Task: estimate the r2SCAN+rVV10 result for Si2Cl6 adsorbed on bare Pd(111) (coverage 0.95 per nm², intact) (remark: at best metastable, as a reacted form is lower in r2SCAN+rVV10).
Answer: shortest bond from adsorbate Cl to surface Pd 2.75 Å, largest change in Si-Si bond length on adsorption 0.036 Å and largest change in Si-Cl bond length on adsorption 0.017 Å